Simulation summary

## lanthanum oxyorthosilicate (La2SiO5) in P21/c, no. 14, vanadium on the Si site, 1/4 substitution
DSH results
computed largest spacing between adjacent energy levels near the Fermi level: 5.955 eV
computed ε(lowest unoccupied) − ε(highest occupied): 5.955 eV
total spin magnetic moment of the cell: 1 μ_B
maximum site-projected spin moment: 0.790 μ_B
observed: La2SiO5 (P21/c): optical gap 4.94 eV (undoped, indirect Tauc plot, diffuse reflectance)

## Dy2Pd2Cd in P4/mbm, (100) surface, 3.8 Å film
GGA-PBEsol results
surface formation energy: 1.21 J m-2

## BaZrF6 in Cmme, (110) surface, 15.8 Å film
HSE03 results
computed bandgap: 8.23 eV

## Dion–Jacobson layered perovskite Nb3Sr2CsO10, Ta_Nb (6-fold site), 1/6 substitution
HSE results
computed largest spacing between adjacent energy levels near the Fermi level: 3.188 eV
computed ε(lowest unoccupied) − ε(highest occupied): 3.188 eV

## Al5Ga2P4Sb3 in R3m, no. 160
SOGGA results
formation energy per atom: -0.20 eV/atom

## CoIr3(100) slab in I4/mmm, no. 139, 7.5 Å thin film
r²SCAN results
workfunction: 5.23 eV

## chalcopyrite silver indium telluride, Y_Ag, 1/8 substitution
HSE results
computed largest spacing between adjacent energy levels near the Fermi level: 0.876 eV
computed ε(lowest unoccupied) − ε(highest occupied): 0.000 eV
observed: undoped AgInTe2 (I-42d): band gap 1.0 eV (bulk)

## Cu2YbSi2(100) slab in I4/mmm, no. 139, 7.8 Å thin film
HISS results
workfunction: 4.23 eV

## Zn2Cu3Ta in P4/mmm, no. 123, Hf_Ta, 1/4 substitution
GGA-PBEsol results
DOS within ~0.4 eV of EF: 0.433 states/eV per atom

## cubic perovskite strontium ferrate(IV), Ba_Sr, 1/7 substitution
PBEsol+DMFT results
maximum dynamically screened moment of a d shell in the paramagnetic state: 3.793 μ_B
max. instantaneous d moment: 3.948 μ_B

## Ir2NbYSb2 in Pmn21, no. 31
HSE results
computed direct gap Eg,dir: 1.723 eV
reciprocal of the direction-averaged inverse hole effective mass: 0.501 mₑ

## SnCdPb2Se4(11-20) slab in R3m, no. 160, 10.5 Å thin film
PET-OMAD-S (machine-learned potential) results
surface formation energy: 0.40 J m-2

## CoAc4Cl5 in C2/m, no. 12, neutral v_Ac (6-fold site), supercell of 30 atoms
r²SCAN results
DOS within ~0.4 eV of EF: 0.379 states/eV per atom

## CuAu3 in C2/m, no. 12, Pt_Au (site 2 of 3), 1/24 substitution
r²SCAN results
substitution energy E_sub: -0.21 eV

## RuAsSe in P21, no. 4
mTASK results
effective mass of electrons: 1.68 mₑ

## Al3AgNiPt in P3m1, no. 156
PET-OMat-S (machine-learned potential) results
formation energy per atom: -0.43 eV/atom

## AgHg2GaS2Se2 in Cm
PBEsol+D3 results
computed bandgap: 0.00 eV

## AlAsO4 in Cmmm, Cl substituting for O (next to 2 Al and 1 As), 1 in 32
HSE results
computed largest spacing between adjacent energy levels near the Fermi level: 2.538 eV
computed ε(lowest unoccupied) − ε(highest occupied): 0.000 eV

## Sc4PSe2S in P2/m, no. 10, neutral S_i, supercell of 32 atoms
rMS-RPBEl results
DOS within ~0.4 eV of EF: 0.400 states/eV per atom

## SnRh2(001) slab in Pnma, no. 62, 4.0 Å thin film
SOGGA results
remark: doubtful: it includes the strain energy of another functional's geometry
surface formation energy: 1.97 J m-2

## CsCl-type PdMn, Ag_Pd, 1/16 substitution
r²SCAN results
DOS within ~0.4 eV of EF: 0.483 states/eV per atom
total spin magnetic moment of the cell: 0.000 μ_B
maximum site-projected spin moment: 4.183 μ_B

## NiAg2Cu4 in I4mm, (100) surface, 6.9 Å film
EAM (force field) results
remark: doubtful: the cells may differ in a second way, such as a distortion that only some of them made, so their differences needn't come from the stated change
surface formation energy: 1.46 J m-2

## ZnAgCuSr2 in Cm, no. 8
MACE-MPA-0 (machine-learned potential) results
volume: 26.3 Å3/atom

## Sc3Pd2Cu in P4/mmm, (110) surface, 9.2 Å film
HSE results
workfunction: 3.47 eV